DFT results

CeNiAlSn3 [Cmcm] by PBEsol → volume 21 Å³ per atom
Cs2Cu2CrTe4 [C2/m] by PBEsol → volume 29 Å³ per atom
SrAu3Ga [P4/nmm] by PBEsol → volume 22 Å³ per atom
cadmium mercury zinc telluride (Cd2Hg2ZnTe5) [I-4m2, #119] by PBEsol → volume 33 Å³ per atom
Pt3S2Se2Te2 [P3m1, #156] by r2SCAN+D3(BJ) → volume 21 Å³ per atom
Mo3Pt5 intermetallic [Pmm2, #25], +3.6% uniaxial strain along [100] by PBEsol → volume 15 Å³ per atom
scandium bismuth sulfide (Sc5Bi4S) [I4/mmm, #139] by HSE06 → volume 25 Å³ per atom
lanthanum aluminum germanide (La2Al2Ge) [Cmcm, #63] by r²SCAN → volume 26 Å³ per atom